DFT results

crystal, case, functional, saddle-point distance R(Si···In) of the bond formed in the reaction [angstrom], saddle-point distance R(Si···P) of the bond formed in the reaction [angstrom], Si-Si distance at the transition state (a bond that the reaction breaks) [Å]
clean InP(110), "reaction Si2H6(g) → SiH3* + SiH3* (dissociative adsorption; SiH3 goes to the In atom and SiH3 to the P atom) at two top atoms that surface each other across a trough (bare In and bare P), 1.47 nm² cell", r2SCAN+rVV10, 2.93, 2.56, 2.59